Calculated properties

PBEsol run on Ba4N2ClI [R-3m] (remark: doubtful) finished: low-frequency dielectric constant = 50.7
HSE06 run on Ta2GaC [R3m] finished: lowest Γ-point phonon frequency excluding acoustic modes (imaginary reported as negative) = 108.8 cm-1
PBEsol run on NbZn [P4/mmm] finished: formation energy from the elements = -0.09 eV per atom
HSE06 run on HfVF6 [Fm-3m] finished: lowest Γ-point phonon frequency excluding acoustic modes (imaginary reported as negative) = 28.84 cm-1
HSE12s run on Ti4TaV3Mn2 [Amm2] finished: atomic volume = 14.6 Å3/atom
r²SCAN run on SrZn2AlGe [Fmm2] finished: a = 6.101 Å, unit-cell parameter b = 6.106 Å, cell length c = 10.92 Å, crystal density = 5.191 g cm⁻³, avg. NN distance rNN = 2.712 Å, average bond length from Al to its 5 closest atoms = 2.579 Å
HSE06 run on AlPd3 [R-3m] finished: average DOS within approximately ±0.4 eV of the Fermi level = 0.555 states/eV per atom, highest Γ-point phonon frequency of the simulation cell = 244.0 cm-1
PET-MAD-S 1.6+D3(BJ) (machine-learned potential) run on K3HCl2 [P-3m1] (remark: without LO-TO splitting) finished: highest Γ-point phonon frequency = 631 cm-1
PET-OMat-S (machine-learned potential) run on Y2Sc3In2N7 [R3m], -4.5% biaxial strain in the (0001) plane finished: atomic volume = 12.0 Å3/atom
r2SCAN+rVV10 run on Hf2MnFeRu4 [I4/mmm], on the lattice of Ta2MnFeRu4 finished: magnetic moment per atom = 0.94 μB/atom
PET-OMat-S (machine-learned potential) run on L12 titanium trialuminide [Pm-3m] finished: lowest Γ-point phonon frequency excluding acoustic modes (imaginary reported as negative) = 248.4 cm-1
SOGGA11 run on Li2NaAuO [P4/mmm] finished: calculated direct gap Eg,dir = 0.707 eV